Crystal  Space group  System  Functional  Remark  Result
(110) CaV3O8 surface  No. 12  thickness t = 4.7 Å  PBEsol  -  surface energy γ 0.43 J/m²
BaRu2O6  No. 162  -  HSE06  -  computed band-gap energy 0.00 eV
(110) Hf3GaN surface  No. 63  thickness t = 12.7 Å  HISS  doubtful: it includes the strain energy of another functional's geometry  surface energy γ 2.41 J/m²
(100) HfMoO4 surface  No. 65  thickness t = 10.0 Å  r²SCAN  -  mean NN distance 1.980 Å; slab thickness between the outermost nuclei 9.240 Å; closest atom–atom distance 1.897 Å
TiTaMnIr  -  slab cut parallel to the (110) plane, roughly 9 Å in thickness, outermost Ir sites occupied by Co  LDA  -  electronic density of states near the Fermi level (within about 0.2 eV) 0.778 states/eV per atom; highest spin magnetic moment among all atomic sites 0.000 μB
SrCaAu2Sn2  No. 164  Eu-for-Sr substitution (Eu_Sr), 1 out of 6  PBEsol  -  electronic density of states near the Fermi level (within about 0.4 eV) 0.558 states/eV per atom; spin polarisation of the electronic states near the Fermi level 32.58 %; net μ_spin per cell 6.887 μB; highest spin magnetic moment among all atomic sites 6.833 μB
(11-20) BaSrPdAl surface  No. 160  thickness t = 8.8 Å  HSE06  -  vacuum work function 2.74 eV
Ba2MgAu6Si  No. 166  Pd-for-Au substitution (Pd_Au), 1 out of 18  r²SCAN  -  electronic density of states near the Fermi level (within about 0.4 eV) 0.392 states/eV per atom
CrSeI  No. 59  -  HLE17  -  magnetic moment per atom 1.00 Bohr magnetons per atom
HfIr3B4  No. 147  neutral Ir vacancy (V_Ir), cell size N_atoms = 48  r²SCAN  -  electronic density of states near the Fermi level (within about 0.4 eV) 0.224 states/eV per atom
Hf2ZrTiS8  No. 6  2D sheet, N = 2 layers  HSE06+D3  -  electron affinity 5.31 eV
(110) VIrCoAl surface  No. 216  thickness t = 8.3 Å  PBEsol  -  electronic density of states near the Fermi level (within about 0.2 eV) 0.777 states/eV per atom; spin polarisation of the electronic states near the Fermi level 18.27 %; highest spin magnetic moment among all atomic sites 0.787 μB
Ca2LaRh  No. 63  -  r²SCAN+rVV10  -  electronic density of states near the Fermi level (within about 0.4 eV) 0.718 states/eV per atom
(001) cryolite-type Na3ScF6 surface  -  thickness t = 8.1 Å  PBEsol  -  surface energy γ 0.40 J/m²
Ni2PO5  Fddd  neutral Ni-on-P antisite, 32-atom cell  PBEsol  -  electronic density of states near the Fermi level (within about 0.4 eV) 0.419 states/eV per atom; spin polarisation of the electronic states near the Fermi level -1.86 %; net μ_spin per cell 0.779 μB; highest spin magnetic moment among all atomic sites 1.000 μB
NaLiBa2H6  No. 123  Mg-for-Na substitution (Mg_Na), 1 out of 4  r²SCAN  -  computed largest gap near EF 2.733 eV; computed energy separation between the highest filled and lowest empty states 0.000 eV
NaClF2  R-3m  -  PBEsol  -  mean atomic volume 17.1 A^3/atom
(110) orthorhombic PdSn surface  -  thickness t = 6.6 Å  HSE06  doubtful: it includes the strain energy of another functional's geometry  surface energy γ 1.16 J/m²
HfAu2Al  P63/mmc  (10-10) surface, 11.4 Å film  MACE-MPA-0 (machine-learned potential)  -  surface energy γ 1.72 J/m²
LaYAuSi3  Fmmm  neutral Si-on-Au antisite, 24-atom cell, from the pure elements  vdW-DF  doubtful: it includes the strain energy of another functional's geometry  formation energy 1.16 eV
ZnC  No. 164  Si-for-C substitution (Si_C), 1 out of 18  HISS  -  electronic density of states near the Fermi level (within about 0.4 eV) 0.139 states/eV per atom
NaBaIrH6  No. 216  neutral Ba vacancy (V_Ba), 72-atom supercell, referenced to the pure elements  LDA  doubtful: it includes the strain energy of another functional's geometry  formation energy 8.55 eV
Nb2AlSb3  No. 115  Bi-for-Sb substitution (Bi_Sb) (8-fold site), 1 out of 24  SG4  -  ΔE_sub 1.12 eV
ordered Mg0.5Hg0.5S  No. 31  -  mBEEF  doubtful  directionally averaged hole effective mass (harmonic mean) 0.700 m0
LaPt3Al2  No. 191  neutral Al self-interstitial (Al_i), 36-atom supercell, referenced to the pure elements  MACE-MPA-0 (machine-learned potential)  -  formation energy 1.23 eV
CaMgSb2  Pmmn  (100) surface, 8.7 Å film  r²SCAN  -  mean NN distance 2.908 Å; slab thickness between the outermost nuclei 6.779 Å; closest atom–atom distance 2.711 Å
SrGaSi  No. 187  -  HSE06  doubtful: it includes the strain energy of another functional's geometry  enthalpy of formation -0.48 eV atom⁻¹
Sc2Al3Ge2  -  slab cut parallel to the (100) plane, ~10 Å thick, indexed on the ordered crystal's axes, outermost Al replaced by In  WC  -  electronic density of states near the Fermi level (within about 0.2 eV) 0.487 states/eV per atom
A15 V3Au  No. 223  Pd-for-Au substitution (Pd_Au), 1 out of 8  r²SCAN+D3(BJ)-ATM  -  electronic density of states near the Fermi level (within about 0.4 eV) 1.064 states/eV per atom; spin polarisation of the electronic states near the Fermi level 22.02 %; net μ_spin per cell 14.76 μB; highest spin magnetic moment among all atomic sites 0.569 μB
Cu2HgSiS2Se2  No. 42  Fe-for-Si substitution (Fe_Si), 1 out of 4  PET-OMat-S (machine-learned potential)  -  ΔE_sub 1.04 eV
Cd7Se3Te4  No. 160  Br-for-Te substitution (Br_Te) (site 1 of 4), 1 out of 12  LDA  doubtful: it includes the strain energy of another functional's geometry  ΔE_sub -0.13 eV
B11 TiAu  No. 129  Hf-for-Au substitution (Hf_Au), 1 out of 16  HSE06  -  ΔE_sub 1.81 eV